Simulation summary

We ran r2SCAN+rVV10 on the band of the bend of OH bonded to three Mo (the lower in wavenumber of 2 such; one mode per cell) at the reacting site after the step H2O → OH* + H* (H2O dissociates at a bond to H) on clean Mo(110) (1.1 nm² surface cell) (remark: such values missed their lab check in r2SCAN+rVV10; the product may have lower forms) and found that its harmonic frequency ω is 560 cm^-1 and its ω_harm (D in place of H) is 433 cm^-1.
We ran r2SCAN+rVV10 on a loss peak (mostly the O-H stretch of OH bonded to Hf) in the infrared difference spectrum (after less before, reacting groups only, field normal to the surface, 20 cm-1 line width) of the step O-H* + ZrCl4 → O-ZrCl3* + HCl on hydroxylated monoclinic HfO2(-111), with 2.3 terminal OH and 2.3 bridging OH per nm² (1.3 nm² cell) (remark: such values missed their lab check in r2SCAN+rVV10; the product may have lower forms) and found that its harmonic frequency ω is 3811 cm^-1.
We ran rev-vdW-DF2 on the band of the bend of OH bonded to Si (mixed with the Si-O stretch of OH bonded to Si; motion of the slab's own bonds; one mode per cell) at the reacting site before the step O-H* + Ru(EtCp)(dmpd) → O-Ru(dmpd)* + EtCpH (dmpd = 2,4-dimethylpentadienyl) on SiO₂(101) (α-cristobalite, 4.9 single silanols/nm²) (1.6 nm² surface cell) (remark: such values missed their lab check in r2SCAN+rVV10) and found that its harmonic frequency ω is 976 cm^-1.
We ran rev-vdW-DF2 on the band of the N-C stretch of CH3 bonded to N (mixed with the C-C stretch of CH3 bonded to C; the lower in wavenumber of 2 such; one mode per cell) at the reacting site before the step N-Hf(NH2)(NEtMe)2* + NH3 → N-Hf(NH2)2(NEtMe)* + HNEtMe (earlier: Hf(NEtMe)4 binds at N-H and loses NEtMe as HNEtMe, then NH3 replaces the grafted group's NEtMe with NH2, releasing HNEtMe) on β-Si₃N₄(0001) (NH₂: 6.0 nm⁻², NH: 6.0 nm⁻²) (1.5 nm² surface cell) (remark: such values missed their lab check in r2SCAN+rVV10) and found that its harmonic frequency ω is 980 cm^-1.
When the Si_Zr–Y_Zr pair in monoclinic zirconia (No. 14) (charge -1, C1 symmetry, local vibrational mode: the 2nd highest of 3) is calculated with r²SCAN (remark: its lab check passed, but had no case like this), the harmonic frequency ω is 906 cm^-1, the harmonic frequency with the defect's ²⁸Si replaced by ³⁰Si is 898 cm^-1 and the harmonic vibrational frequency with ¹⁸O substituted for ¹⁶O at an O site 1.64 Å from the defect Si atom is 880 cm^-1.
When the band of the antisymmetric N-C stretch of CH3 bonded to N (the highest in wavenumber of 3 such; one mode per cell) at the reacting site after the step Ti(NMe2)4 → Ti(NMe2)3* + NMe2* on clean Ir(111) (1.0 nm² surface cell) is calculated with GGA-PBEsol (remark: such values missed their lab check in r2SCAN+rVV10; the product may have lower forms), the harmonic frequency ω is 1169 cm^-1.
When the band of the antisymmetric N-C stretch of CH3 bonded to N (mixed with the rock of CH3 bonded to N; the higher in wavenumber of 2 such; one mode per cell) at the reacting site after the step SiMe3(NMe2) → SiMe3* + NMe2* on clean Cu(111) (0.9 nm² surface cell) is calculated with r2SCAN+rVV10 (remark: such values missed their lab check in r2SCAN+rVV10; the product may have lower forms), the harmonic frequency ω is 1131 cm^-1.
When the band of the wag of SiH2 bonded to N and O (one mode per cell) at the reacting site before the step O-SiH2(NHtBu)* + H2O → O-SiH2(OH)* + tBuNH2 (earlier: SiH2(NHtBu)2 binds at O-H and loses NHtBu as tBuNH2) on amorphous InGaZnO₄ surface with 6.9 OH groups per nm² (1.2 nm² surface cell) is calculated with GGA-PBEsol (remark: such values missed their lab check in r2SCAN+rVV10; one small patch, and a learned potential made the glass), the harmonic frequency ω is 871 cm^-1.